Relaxed structures from a DFT study of Sn(NMe2)4 adsorbed on Si(100)-(2×1), with one NH2 and one H on each dimer, and every NH2 on the same side of the row

They can include metastable forms and reference structures, such as a clean host or a free molecule. Learned potentials proposed many of the starting structures, and made any amorphous part.

A slab (C8H52N8Si56Sn), relaxed in r2SCAN+rVV10 with the first 32 atoms held:
125
Lattice="10.8715 0 0 0 10.8715 0 0 0 35" pbc="T T F"
H 0.806 0.806 5.006
H 6.239 0.804 5
H 1.912 1.912 5.006
H 7.35 1.914 5
H 3.524 3.524 5.006
H 8.957 3.522 5
H 4.63 4.63 5.006
H 10.068 4.632 5
H 0.804 6.239 5
H 6.242 6.242 5.006
H 7.348 7.348 5.006
H 1.914 7.35 5
H 3.522 8.957 5
H 8.959 8.959 5.006
H 4.632 10.068 5
H 10.066 10.066 5.006
Si 0 0 5.928
Si 5.436 0 5.928
Si 2.718 2.718 5.928
Si 8.154 2.718 5.928
Si 0 5.436 5.928
Si 5.436 5.436 5.928
Si 2.718 8.154 5.928
Si 8.154 8.154 5.928
Si 4.077 1.359 7.287
Si 9.513 1.359 7.287
Si 1.359 4.077 7.287
Si 6.795 4.077 7.287
Si 4.077 6.795 7.287
Si 9.513 6.795 7.287
Si 1.359 9.513 7.287
Si 6.795 9.513 7.287
Si 8.13 0.025 8.644
Si 5.457 2.697 8.646
Si 10.847 2.744 8.643
Si 8.174 5.415 8.644
Si 2.695 5.458 8.645
Si 0.022 8.131 8.644
Si 5.414 8.178 8.644
Si 2.743 10.845 8.64
Si 1.358 1.355 9.906
Si 4.075 4.077 9.925
Si 6.794 6.797 9.922
Si 9.509 9.512 9.92
Si 6.796 1.362 10.084
Si 9.51 4.081 10.082
Si 1.358 6.793 10.083
Si 4.079 9.513 10.083
Si 2.72 2.698 11.228
Si 5.44 5.436 11.242
Si 8.158 8.15 11.243
Si 0.007 10.869 11.226
Si 8.156 2.722 11.485
Si 0.001 5.433 11.485
Si 2.724 8.146 11.478
Si 5.447 10.866 11.483
Si 9.604 1.293 12.713
Si 4.008 1.424 12.723
Si 1.436 3.984 12.708
Si 6.729 4.162 12.736
Si 4.174 6.737 12.732
Si 9.441 6.866 12.735
Si 6.885 9.444 12.734
Si 1.298 9.589 12.71
Si 2.207 0.51 13.932
Si 4.923 3.232 13.929
Si 3.199 4.958 13.929
Si 10.376 8.671 13.926
Si 0.484 2.232 13.986
Si 7.644 5.957 13.962
Si 5.94 7.69 14.002
Si 8.68 10.393 13.964
H 2.596 0.097 15.321
H 5.333 2.817 15.309
H 8.058 5.559 15.343
H 10.792 8.305 15.313
N 10.771 2.702 15.545
N 2.587 5.465 15.519
H 2.281 6.437 15.536
N 8.38 0.048 15.606
N 5.566 8.247 15.604
H 7.781 0.861 15.696
H 5.205 9.191 15.66
H 1.76 4.921 15.76
H 10.159 2.032 15.997
H 0.52 3.136 16.229
H 5.029 7.645 16.234
H 8.045 10.204 16.241
H 5.051 4.875 16.463
H 3.463 3.131 16.588
H 6.363 5.956 16.948
H 10.052 7.211 17.014
H 2.359 1.851 17.099
H 10.592 5.547 17.234
C 5.479 5.415 17.308
C 2.86 2.772 17.423
H 0.715 9.05 17.459
C 10.673 6.559 17.64
N 1.183 7.013 17.61
N 1.862 3.77 17.794
N 4.514 6.364 17.844
H 5.834 4.678 18.047
H 2.367 8.706 17.979
C 1.328 8.381 18.077
H 3.541 2.5 18.246
Sn 2.609 5.677 18.216
H 5.918 7.782 18.457
H 0.523 2.355 18.567
H 10.224 6.56 18.648
C 1.035 3.272 18.889
C 5.119 7.172 18.898
H 1.022 8.531 19.126
H 0.271 4.004 19.159
H 4.383 7.836 19.351
H 5.568 6.575 19.706
H 1.605 3.025 19.797
N 2.597 5.808 20.269
H 4.406 4.747 20.394
H 0.694 6.667 20.434
C 3.539 5.002 21.01
C 1.397 6.077 21.023
H 3.104 4.055 21.375
H 0.875 5.16 21.352
H 3.915 5.54 21.894
H 1.629 6.653 21.932

A slab (C8H52N8Si56Sn), relaxed in r2SCAN+rVV10 with the first 32 atoms held:
125
Lattice="10.8715 0 0 0 10.8715 0 0 0 35" pbc="T T F"
H 0.806 0.806 5.006
H 6.239 0.804 5
H 1.912 1.912 5.006
H 7.35 1.914 5
H 3.524 3.524 5.006
H 8.957 3.522 5
H 4.63 4.63 5.006
H 10.068 4.632 5
H 0.804 6.239 5
H 6.242 6.242 5.006
H 7.348 7.348 5.006
H 1.914 7.35 5
H 3.522 8.957 5
H 8.959 8.959 5.006
H 4.632 10.068 5
H 10.066 10.066 5.006
Si 0 0 5.928
Si 5.436 0 5.928
Si 2.718 2.718 5.928
Si 8.154 2.718 5.928
Si 0 5.436 5.928
Si 5.436 5.436 5.928
Si 2.718 8.154 5.928
Si 8.154 8.154 5.928
Si 4.077 1.359 7.287
Si 9.513 1.359 7.287
Si 1.359 4.077 7.287
Si 6.795 4.077 7.287
Si 4.077 6.795 7.287
Si 9.513 6.795 7.287
Si 1.359 9.513 7.287
Si 6.795 9.513 7.287
Si 8.132 0.024 8.644
Si 5.457 2.696 8.646
Si 10.848 2.743 8.642
Si 8.176 5.415 8.642
Si 2.696 5.458 8.645
Si 0.022 8.131 8.647
Si 5.412 8.177 8.642
Si 2.742 10.846 8.641
Si 1.359 1.356 9.91
Si 4.075 4.077 9.927
Si 6.795 6.798 9.918
Si 9.511 9.514 9.923
Si 6.796 1.359 10.083
Si 9.516 4.084 10.08
Si 1.361 6.793 10.085
Si 4.074 9.508 10.082
Si 2.717 2.704 11.235
Si 5.444 5.437 11.239
Si 8.152 8.153 11.24
Si 0.01 10.868 11.233
Si 8.163 2.721 11.474
Si 0.007 5.433 11.488
Si 2.725 8.142 11.487
Si 5.443 10.859 11.477
Si 9.605 1.3 12.712
Si 4.007 1.415 12.715
Si 1.44 3.99 12.727
Si 6.739 4.157 12.722
Si 4.18 6.73 12.739
Si 9.442 6.87 12.725
Si 6.872 9.438 12.736
Si 1.296 9.585 12.723
Si 2.209 0.511 13.936
Si 4.942 3.211 13.913
Si 3.229 4.939 13.941
Si 10.347 8.688 13.92
Si 0.486 2.233 13.991
Si 7.659 5.946 13.952
Si 5.954 7.671 14.014
Si 8.661 10.408 13.951
H 2.604 0.105 15.325
H 5.362 2.789 15.288
H 8.095 5.545 15.324
H 10.697 8.352 15.329
N 8.365 0.057 15.595
N 10.785 2.705 15.555
N 2.735 5.455 15.557
H 2.403 6.415 15.55
N 5.615 8.195 15.636
H 7.785 0.883 15.687
H 5.168 9.1 15.715
H 1.992 4.876 15.947
H 10.197 2.03 16.03
H 0.528 3.172 16.218
H 8.006 10.215 16.22
H 5.174 7.547 16.293
H 2.119 8.228 16.256
H 5.199 4.817 16.459
H 0.152 6.399 16.509
H 3.603 3.132 16.629
H 6.58 5.798 16.966
H 2.428 1.885 17.063
C 5.688 5.27 17.323
C 2.978 2.758 17.44
C 2.019 8.298 17.357
H 1.32 9.124 17.543
C 0.218 6.693 17.571
H 10.387 7.524 17.713
H 2.997 8.586 17.752
N 2.034 3.784 17.872
H 6.038 4.464 17.989
N 4.795 6.221 17.964
N 1.544 7.093 18.001
H 3.641 2.399 18.245
H 10.73 5.85 18.165
Sn 2.883 5.623 18.415
H 0.618 2.401 18.563
H 6.288 7.546 18.573
C 1.189 3.258 18.942
C 5.482 6.952 19.023
H 0.475 4.01 19.284
H 4.798 7.627 19.537
H 1.756 2.91 19.819
H 5.937 6.3 19.784
H 4.631 4.459 20.524
N 2.904 5.654 20.457
H 1.094 6.676 20.649
C 3.773 4.73 21.148
C 1.728 5.996 21.221
H 3.268 3.793 21.442
H 1.127 5.115 21.508
H 4.169 5.18 22.07
H 2.009 6.507 22.154

A slab (C8H52N8Si56Sn), relaxed in r2SCAN+rVV10 with the first 32 atoms held:
125
Lattice="10.8715 0 0 0 10.8715 0 0 0 35" pbc="T T F"
H 0.806 0.806 5.006
H 6.239 0.804 5
H 1.912 1.912 5.006
H 7.35 1.914 5
H 3.524 3.524 5.006
H 8.957 3.522 5
H 4.63 4.63 5.006
H 10.068 4.632 5
H 0.804 6.239 5
H 6.242 6.242 5.006
H 7.348 7.348 5.006
H 1.914 7.35 5
H 3.522 8.957 5
H 8.959 8.959 5.006
H 4.632 10.068 5
H 10.066 10.066 5.006
Si 0 0 5.928
Si 5.436 0 5.928
Si 2.718 2.718 5.928
Si 8.154 2.718 5.928
Si 0 5.436 5.928
Si 5.436 5.436 5.928
Si 2.718 8.154 5.928
Si 8.154 8.154 5.928
Si 4.077 1.359 7.287
Si 9.513 1.359 7.287
Si 1.359 4.077 7.287
Si 6.795 4.077 7.287
Si 4.077 6.795 7.287
Si 9.513 6.795 7.287
Si 1.359 9.513 7.287
Si 6.795 9.513 7.287
Si 8.131 0.024 8.645
Si 5.459 2.696 8.645
Si 10.844 2.746 8.64
Si 8.175 5.414 8.645
Si 2.696 5.459 8.645
Si 0.023 8.132 8.645
Si 5.417 8.174 8.644
Si 2.741 10.848 8.642
Si 1.355 1.364 9.906
Si 4.08 4.08 9.923
Si 6.797 6.794 9.928
Si 9.512 9.514 9.923
Si 6.796 1.36 10.085
Si 9.508 4.078 10.084
Si 1.36 6.795 10.083
Si 4.081 9.51 10.078
Si 0.002 0.01 11.229
Si 2.714 2.715 11.224
Si 8.161 8.15 11.247
Si 5.442 5.431 11.251
Si 8.158 2.713 11.489
Si 0.004 5.43 11.48
Si 2.731 8.146 11.477
Si 5.444 10.861 11.48
Si 9.607 1.297 12.736
Si 3.999 1.425 12.702
Si 1.448 4.009 12.72
Si 6.726 4.141 12.745
Si 4.17 6.73 12.741
Si 9.452 6.863 12.735
Si 6.889 9.446 12.738
Si 1.298 9.593 12.699
Si 2.211 0.507 13.93
Si 4.909 3.211 13.928
Si 10.387 8.672 13.919
Si 0.526 2.24 13.977
Si 3.226 4.951 13.97
Si 7.655 5.942 13.954
Si 5.961 7.671 13.987
Si 8.684 10.387 13.975
H 2.599 0.12 15.325
H 5.246 2.769 15.313
H 10.836 8.332 15.302
H 8.048 5.57 15.353
N 8.377 0.005 15.62
N 0.238 2.744 15.622
N 2.878 5.438 15.608
N 5.655 8.17 15.63
H 7.915 0.899 15.735
H 10.588 3.604 15.743
H 2.408 6.329 15.71
H 5.13 9.028 15.746
H 10.733 2.042 16.248
H 7.62 3.256 16.152
H 2.398 4.75 16.177
H 10.401 6.021 16.192
H 5.274 7.463 16.248
H 7.92 10.191 16.209
H 5.889 5.037 16.398
H 8.636 7.756 16.477
C 7.466 3.014 17.219
H 6.727 2.199 17.261
C 10.661 6.158 17.257
H 0.62 6.879 17.288
H 4.958 4.021 17.497
C 5.791 4.737 17.455
C 8.973 7.862 17.522
H 9.711 8.676 17.543
H 8.409 2.634 17.62
H 0.156 5.204 17.646
N 7.001 4.147 17.988
H 5.505 5.618 18.033
N 9.552 6.643 18.051
H 8.108 8.165 18.116
Sn 8.339 5.305 18.976
N 9.645 3.944 19.739
H 8.168 2.458 19.927
H 0.311 5.363 19.953
N 7.163 6.47 20.156
H 9.812 1.931 20.318
H 0.775 3.695 20.328
H 5.663 5.006 20.312
C 9.104 2.767 20.395
C 10.836 4.433 20.408
H 8.648 7.939 20.391
C 6.073 5.843 20.879
C 7.787 7.531 20.923
H 5.263 6.567 21.045
H 7.074 8.35 21.088
H 8.908 2.929 21.468
H 10.674 4.623 21.482
H 6.379 5.465 21.868
H 8.131 7.195 21.915

A slab (C8H52N8Si56Sn), relaxed in r2SCAN+rVV10 with the first 32 atoms held:
125
Lattice="10.8715 0 0 0 10.8715 0 0 0 35" pbc="T T F"
H 0.806 0.806 5.006
H 6.239 0.804 5
H 1.912 1.912 5.006
H 7.35 1.914 5
H 3.524 3.524 5.006
H 8.957 3.522 5
H 4.63 4.63 5.006
H 10.068 4.632 5
H 0.804 6.239 5
H 6.242 6.242 5.006
H 7.348 7.348 5.006
H 1.914 7.35 5
H 3.522 8.957 5
H 8.959 8.959 5.006
H 4.632 10.068 5
H 10.066 10.066 5.006
Si 0 0 5.928
Si 5.436 0 5.928
Si 2.718 2.718 5.928
Si 8.154 2.718 5.928
Si 0 5.436 5.928
Si 5.436 5.436 5.928
Si 2.718 8.154 5.928
Si 8.154 8.154 5.928
Si 4.077 1.359 7.287
Si 9.513 1.359 7.287
Si 1.359 4.077 7.287
Si 6.795 4.077 7.287
Si 4.077 6.795 7.287
Si 9.513 6.795 7.287
Si 1.359 9.513 7.287
Si 6.795 9.513 7.287
Si 8.131 0.023 8.644
Si 5.456 2.695 8.646
Si 10.848 2.744 8.644
Si 8.181 5.414 8.641
Si 2.695 5.457 8.645
Si 0.021 8.13 8.646
Si 5.412 8.178 8.642
Si 2.74 10.851 8.642
Si 1.359 1.363 9.918
Si 4.073 4.075 9.926
Si 6.801 6.798 9.911
Si 9.509 9.512 9.922
Si 6.797 1.359 10.082
Si 9.518 4.083 10.084
Si 1.356 6.789 10.085
Si 4.073 9.511 10.078
Si 2.714 2.714 11.25
Si 5.452 5.432 11.224
Si 8.152 8.15 11.243
Si 0.007 10.868 11.23
Si 8.164 2.719 11.476
Si 0.006 5.432 11.5
Si 2.723 8.141 11.475
Si 5.44 10.861 11.474
Si 9.605 1.295 12.714
Si 4.007 1.416 12.718
Si 6.737 4.155 12.72
Si 4.175 6.718 12.705
Si 9.435 6.867 12.737
Si 6.867 9.439 12.732
Si 1.292 9.579 12.713
Si 1.428 3.986 12.759
Si 2.211 0.496 13.928
Si 4.943 3.215 13.916
Si 3.231 4.941 13.941
Si 10.345 8.689 13.919
Si 0.482 2.215 14.012
Si 7.642 5.945 13.958
Si 5.936 7.665 13.987
Si 8.656 10.405 13.95
H 2.615 0.057 15.303
H 5.361 2.799 15.293
H 8.033 5.555 15.348
H 10.693 8.354 15.329
N 8.359 0.053 15.595
N 10.782 2.662 15.578
N 2.738 5.451 15.559
H 1.79 5.814 15.555
N 5.58 8.182 15.615
H 7.777 0.877 15.688
H 5.117 9.079 15.697
H 3.34 6.179 15.946
H 10.18 1.981 16.027
H 10.856 6.1 16.099
H 8.007 10.21 16.222
H 0.548 3.079 16.26
H 5.137 7.528 16.256
H 3.318 2.912 16.476
H 4.988 4.501 16.715
H 1.729 8.11 16.652
H 2.343 1.551 17.035
H 6.241 5.695 17.079
C 10.722 6.091 17.197
C 2.853 2.466 17.357
H 9.847 6.725 17.395
H 10.472 5.066 17.475
C 5.383 5.151 17.497
C 1.343 7.944 17.672
H 0.463 8.592 17.785
N 1.879 3.384 17.925
N 4.365 6.096 17.941
N 0.985 6.569 17.957
H 3.65 2.166 18.058
H 5.776 4.513 18.305
Sn 2.498 5.295 18.408
H 2.102 8.293 18.377
H 5.731 7.573 18.515
H 0.622 1.877 18.651
C 1.156 2.759 19.027
C 4.914 6.989 18.958
H 4.154 7.682 19.32
H 0.415 3.446 19.443
H 5.323 6.461 19.831
H 1.804 2.424 19.852
N 2.523 5.443 20.446
H 4.374 4.455 20.555
H 0.594 6.228 20.605
C 3.501 4.673 21.178
C 1.321 5.683 21.21
H 3.107 3.708 21.542
H 0.848 4.753 21.569
H 3.86 5.224 22.06
H 1.544 6.29 22.1

A slab (H28N4Si56), relaxed in r2SCAN+rVV10 with the first 32 atoms held:
88
Lattice="10.8715 0 0 0 10.8715 0 0 0 28" pbc="T T F"
H 0.806 0.806 5.006
H 6.239 0.804 5
H 1.912 1.912 5.006
H 7.35 1.914 5
H 3.524 3.524 5.006
H 8.957 3.522 5
H 4.63 4.63 5.006
H 10.068 4.632 5
H 0.804 6.239 5
H 6.242 6.242 5.006
H 7.348 7.348 5.006
H 1.914 7.35 5
H 3.522 8.957 5
H 8.959 8.959 5.006
H 4.632 10.068 5
H 10.066 10.066 5.006
Si 0 0 5.928
Si 5.436 0 5.928
Si 2.718 2.718 5.928
Si 8.154 2.718 5.928
Si 0 5.436 5.928
Si 5.436 5.436 5.928
Si 2.718 8.154 5.928
Si 8.154 8.154 5.928
Si 4.077 1.359 7.287
Si 9.513 1.359 7.287
Si 1.359 4.077 7.287
Si 6.795 4.077 7.287
Si 4.077 6.795 7.287
Si 9.513 6.795 7.287
Si 1.359 9.513 7.287
Si 6.795 9.513 7.287
Si 8.131 0.024 8.643
Si 5.454 2.697 8.644
Si 10.849 2.742 8.645
Si 8.178 5.414 8.643
Si 2.694 5.459 8.645
Si 0.023 8.128 8.641
Si 5.413 8.177 8.644
Si 2.742 10.851 8.644
Si 1.363 1.363 9.921
Si 4.072 4.076 9.925
Si 6.796 6.795 9.919
Si 9.511 9.508 9.915
Si 6.792 1.361 10.078
Si 9.517 4.082 10.084
Si 1.356 6.792 10.083
Si 4.075 9.512 10.081
Si 5.442 5.431 11.235
Si 8.157 8.151 11.239
Si 0.012 10.856 11.224
Si 2.714 2.721 11.255
Si 8.156 2.718 11.471
Si 0.007 5.433 11.494
Si 2.721 8.145 11.478
Si 5.441 10.867 11.478
Si 9.597 1.28 12.692
Si 4.006 1.421 12.725
Si 6.734 4.152 12.726
Si 4.167 6.728 12.719
Si 9.439 6.866 12.733
Si 6.882 9.448 12.727
Si 1.294 9.58 12.725
Si 1.44 4.013 12.761
Si 2.2 0.516 13.932
Si 4.94 3.216 13.929
Si 7.642 5.948 13.949
Si 10.363 8.666 13.939
Si 0.467 2.226 13.958
Si 3.261 4.947 13.973
Si 5.949 7.673 13.966
Si 8.674 10.395 13.96
H 2.578 0.135 15.332
H 5.31 2.846 15.336
H 8.012 5.573 15.349
H 10.739 8.295 15.342
N 10.716 2.679 15.51
N 8.376 0.065 15.595
N 3.031 5.435 15.636
N 5.615 8.174 15.603
H 7.794 0.891 15.676
H 5.13 9.057 15.701
H 2.356 6.164 15.823
H 10.194 1.97 16.012
H 0.413 3.223 16.141
H 5.152 7.482 16.18
H 8.023 10.232 16.232
H 2.953 4.71 16.335
